Computed values

Within PBEsol, AlInWO6 [P312, no. 149] (+2% biaxial strain parallel to (10-10), zero out-of-plane strain) is found to have a lowest zone-center optical phonon frequency (negative if imaginary) of 111.6 cm^-1, an average high-frequency dielectric constant of 5.980 and a long-wavelength index of refraction (isotropic average) of 2.445.

Within HSE12s, ScNb2Mn3 [P4/mmm] (at 8 GPa) (remark: doubtful: the cells may be in different spin or electronic states, so their differences needn't come from the stated change) is found to have a lowest zone-center optical phonon frequency (negative if imaginary) of 91.63 cm^-1.

Within PBEsol, ZrPd3Au2 [Cmmm, no. 65] is found to have a lowest zone-center optical phonon frequency (negative if imaginary) of 87.80 cm^-1.

Pt6AgSb [Fm-3m, no. 225] was studied in PET-OMat-S (machine-learned potential), where its lowest zone-center optical phonon frequency (negative if imaginary) equals 17.78 cm^-1.

Li2TiN2 [P-3m1, no. 164] (uniaxially strained by +2.4% along [1-100]) was studied in LDA+U, where its lowest zone-center optical phonon frequency (negative if imaginary) equals 179.2 cm^-1, its average high-frequency dielectric constant equals 8.589 and its long-wavelength index of refraction (isotropic average) equals 2.931.

Within PET-OMAD-S (machine-learned potential), Pb5S2Se3 [I4/mmm] is found to have a lowest zone-center optical phonon frequency (negative if imaginary) of 13.72 cm^-1.

InGa2N2As [P3m1, no. 156] ((10-10) plane strained biaxially by +2.4%) was studied in SevenNet-l3i5 (machine-learned potential), where its lowest zone-center optical phonon frequency (negative if imaginary) equals 56.47 cm^-1.

Within PET-OMat-S (machine-learned potential), SnPb5Te6 [P-31m, no. 162] is found to have a lowest zone-center optical phonon frequency (negative if imaginary) of -33.43 cm^-1.

Within BEEF-vdW, InZn3GaSe6 [R3m, no. 160] is found to have a lowest zone-center optical phonon frequency (negative if imaginary) of 23.09 cm^-1.

Within r²SCAN, Zr2Ir3Cd2 [R-3m, no. 166] is found to have a lowest zone-center optical phonon frequency (negative if imaginary) of 71.39 cm^-1.

platinum diantimonide [Fm-3m, no. 225] was studied in optB88-vdW, where its lowest zone-center optical phonon frequency (negative if imaginary) equals 104.0 cm^-1.

MgGdPtGe2 [I-4m2, no. 119] was studied in PBEsol, where its lowest zone-center optical phonon frequency (negative if imaginary) equals 77.59 cm^-1.

Within SevenNet-0 (machine-learned potential), IrRhPt10 [I4/mmm, no. 139] (at 1.5 gigapascals) is found to have a lowest zone-center optical phonon frequency (negative if imaginary) of 42.46 cm^-1.

Within r²SCAN, MnHfCl6 [R-3, no. 148] is found to have a lowest zone-center optical phonon frequency (negative if imaginary) of 88.07 cm^-1.

Within PBEsol, RbAgTe [P6_3/mmc, no. 194] is found to have a lowest zone-center optical phonon frequency (negative if imaginary) of 34.87 cm^-1.

Mg2CdZnTe4 [Cm] (+0.75% uniaxial strain along [010]) was studied in PBEsol, where its lowest zone-center optical phonon frequency (negative if imaginary) equals 33.00 cm^-1, its average high-frequency dielectric constant equals 7.012 and its long-wavelength index of refraction (isotropic average) equals 2.648.